A surface Ir atom (bonded to 9 Ir, and to C of the adsorbate; 0.2 Å above the adsorbate-free surface's top heavy atom) beside intact adsorbed CO on adsorbate-free Ir (111) facet (coverage 0.98 per nm²) was studied in RPBE ΔSCF on r²SCAN+rVV10 geometries, where its core-level Ir 4f7/2 binding energy (from the Fermi level, calibrated to one measured line) equals 61.04 eV and its core-level Ir 4f7/2 binding-energy shift (relative to the substrate's own line) equals 0.23 eV.